Compound; Space group; Case; Method; Result
O6 Pb2 Sc1 Ta1; I4/m, no. 87; -; MACE-MPA-0+D3(BJ) (machine-learned potential); formation energy -2.6 eV atom⁻¹
PbSn2ZnTe4; P4mm; at 2 GPa; HSE; density of electronic states g(E) within roughly 0.2 eV on either side of the Fermi level 0.106 states/eV per atom
Au7 Fe1; I4/mmm, no. 139; -; HSE; net spin moment 0.0 μB/atom
Ge1 In2 Te4; I-4m2, no. 119; -; PET-MAD-S 1.6 (machine-learned potential); cell volume per atom 31 Å3/atom